| Compound | Space group | System | Theory | Result |
|---|---|---|---|---|
| ZnIrHf | Cmcm, orthorhombic | (011) face | DFT (r2SCAN) | surface energy 1.9 J m-2 |
| In4AuIr | P4/mmm, tetragonal | - | the Boltzmann equation for a metal (on r2SCAN's electron-phonon coupling, with PBEsol's spin-orbit correction) | electronic mean free path ℓ at T = 300 K from r²SCAN, with any spin–orbit coupling correction included 10.0 nm; intrinsic (phonon-limited) resistivity ρ at 300 K 12.16 uOhm cm; r2SCAN resistivity of a square wire of width 8 nm at 300 K, including any spin-orbit correction 23.7 uOhm cm; Drude relaxation time at 300 K (r2SCAN, with any spin-orbit correction) 10.4 fs; maximum-to-minimum directional resistivity ratio from r2SCAN with any spin-orbit coupling correction 1.25; r2SCAN electron-phonon resistivity at 300 K in the lowest-resistivity direction, including any SOC correction 11.34 uOhm cm |